DFT results

According to DFT (r2SCAN), hexagonal Ga3NiCa2 in P6_3/mmc has a quadrupole coupling size (Ni) of 6.69 MHz, a highest NQR line (Ni) of 3.35 MHz, a field gradient Vzz (Ga) of -6.40 ×10²¹ V/m², a field gradient's asymmetry (Ga) of 0.27, a quadrupole coupling size (Ga) of 26.4 MHz and a highest NQR line (Ga) of 13.4 MHz.